Simulation summary

baddeleyite-type HfO2, Ta replacing Hf neighboring Al replacing Hf, charge -1, spin 1/2, about C1 symmetry, nucleus: O with 1 Ta at 2.02 Å and 2 Hf at 2.09 to 2.12 Å, 2.02 Å from the atom with the most spin | PBEsol on HSE06 geometries | ¹⁷O hyperfine coupling (A_xx + A_yy + A_zz)/3 3.39 MHz | ¹⁷O anisotropic HFCC A_aniso (A∥ = A_iso + 2A_aniso) -2.57 MHz | e²qQ/h for ¹⁷O -1.31 MHz | spin-up minus spin-down electron count in the atom's Voronoi cell 0.026 electrons
corundum (Al2O3), Ge replacing Al neighboring F replacing O, charge +1, spin 1/2, about C1 symmetry, nucleus: O with 3 Al at 1.85 to 1.99 Å and 1 Ge at 1.89 Å, 1.89 Å from the atom with the most spin | PBEsol on HSE06 geometries (remark: this charge is never the stable one) | ¹⁷O hyperfine coupling (A_xx + A_yy + A_zz)/3 -88.9 MHz | ¹⁷O anisotropic HFCC A_aniso (A∥ = A_iso + 2A_aniso) -18.4 MHz | e²qQ/h for ¹⁷O 3.05 MHz | spin-up minus spin-down electron count in the atom's Voronoi cell 0.112 electrons
beta-Ga2O3, Zn replacing Ga neighboring Fe replacing Ga, charge +1, spin 3/2, on the Ga site with 4 O at a mean 1.84 Å and the Ga site with 6 O at a mean 2.00 Å, about C1 symmetry, nucleus: O with 1 Fe at 1.86 Å and 2 Ga at 1.89 Å, 1.86 Å from the atom with the most spin | r2SCAN on HSE06 geometries (remark: the ground state is unsure; in a test radical the isotropic part was over 25% off the all-electron value) | ¹⁷O hyperfine coupling (A_xx + A_yy + A_zz)/3 -7.25 MHz | ¹⁷O anisotropic HFCC A_aniso (A∥ = A_iso + 2A_aniso) -4.92 MHz
monoclinic ZrO2 (P21/c), Nb on Zr's site next to interstitial H, charge -1, spin 1/2, about C1 symmetry, nucleus: O with 3 Zr at 2.09 to 2.25 Å, 1 H at 2.16 Å and 1 Nb at 2.18 Å, 2.18 Å from the atom with the most spin | PBEsol on HSE06 geometries | ¹⁷O hyperfine coupling (A_xx + A_yy + A_zz)/3 3.33 MHz | ¹⁷O anisotropic HFCC A_aniso (A∥ = A_iso + 2A_aniso) -2.81 MHz | e²qQ/h for ¹⁷O -1.44 MHz | spin-up minus spin-down electron count in the atom's Voronoi cell 0.026 electrons